Calculated properties

r2SCAN+rVV10, from the optical spectrum gives Lu6SbTe5 [No. 164] a Drude plasma energy ħω_p of 4.97 eV. r2SCAN, from the optical spectrum gives CaDyS2 [No. 227] a Drude plasma energy ħω_p of 4.52 eV. r2SCAN, from the optical spectrum gives Mg2Zr2S5 [No. 164] a Drude plasma energy ħω_p of 2.90 eV. r2SCAN, from the optical spectrum gives SrLa2Cd2H2 [No. 139] (wavelength: 633, thickness: 10) a Drude plasma energy ħω_p of 4.13 eV. r2SCAN, from the optical spectrum gives perovskite CaMoO3 a Drude plasma energy ħω_p of 2.34 eV. r2SCAN, from the optical spectrum predicts that Mg4Pt3 [No. 123] has a Drude plasma energy ħω_p of 5.41 eV. r2SCAN, from the optical spectrum predicts that CaGa [No. 63] has a Drude plasma energy ħω_p of 4.18 eV. r2SCAN, from the optical spectrum predicts that Pd2SnTe6 [No. 164] has a Drude plasma energy ħω_p of 3.86 eV. r2SCAN, from the optical spectrum predicts that Zr2NbAu [No. 131] (wavelength: 633, thickness: 10) has a Drude plasma energy ħω_p of 3.64 eV. r2SCAN, from the optical spectrum gives Au2Ga2Sb [No. 139] a Drude plasma energy ħω_p of 7.43 eV. r2SCAN, from the optical spectrum gives Ca2ScO3 [No. 12] a Drude plasma energy ħω_p of 4.25 eV. r2SCAN, from the optical spectrum predicts that L12 YAl3 has a Drude plasma energy ħω_p of 5.95 eV. PBEsol, from the optical spectrum gives Lu2NiRu [Fm-3m] (wavelength: 633, thickness: 10) a Drude plasma energy ħω_p of 4.28 eV. r2SCAN, from the optical spectrum predicts that BaSrSi4 [No. 191] has a Drude plasma energy ħω_p of 5.26 eV. r2SCAN, from the optical spectrum gives Pd2GaAl [No. 225] a Drude plasma energy ħω_p of 8.16 eV. r2SCAN+rVV10, from the optical spectrum predicts that ScCuP2 [No. 129] has a Drude plasma energy ħω_p of 5.13 eV. PBEsol, from the optical spectrum gives LiTiNi2 [No. 225] (wavelength: 350, thickness: 10) a Drude plasma energy ħω_p of 5.75 eV. r2SCAN, from the optical spectrum predicts that SrRh4Ga3Ge3 [No. 187] has a Drude plasma energy ħω_p of 4.18 eV. r2SCAN+rVV10, from the optical spectrum gives distorted 1T-NbTe2 a Drude plasma energy ħω_p of 2.10 eV. r2SCAN, from the optical spectrum gives AgO [No. 131] (wavelength: 633, thickness: 10) a Drude plasma energy ħω_p of 3.34 eV. r2SCAN+rVV10, from the optical spectrum predicts that kotulskite (PdTe) [P63/mmc] (wavelength: 633, thickness: 10) has a Drude plasma energy ħω_p of 5.77 eV. r2SCAN+rVV10, from the optical spectrum gives Au4Sn5 [No. 160] a Drude plasma energy ħω_p of 6.77 eV. r2SCAN, from the optical spectrum gives NaW2O6 [No. 83] a Drude plasma energy ħω_p of 3.70 eV. r2SCAN, from the optical spectrum gives CaMgTl [No. 189] a Drude plasma energy ħω_p of 4.05 eV.